| Crystal | Symmetry | Functional | Remark | Result |
|---|---|---|---|---|
| SnSi5C6 | P3m1 | PBEsol | - | birefringence Δn (n_e − n_o) 0.087 |
| BaIrAs2 | R-3m | SevenNet-0 (machine-learned potential) | doubtful: it relaxed to a cell whose proportions differ from the given one's by over 8% | C44 15.11 GPa; ν_H 0.426; polycrystalline longitudinal elastic wave velocity v_l 3.438 km s⁻¹; polycrystalline transverse sound velocity 1.233 km s⁻¹; θ_D from elastic constants 145.8 K |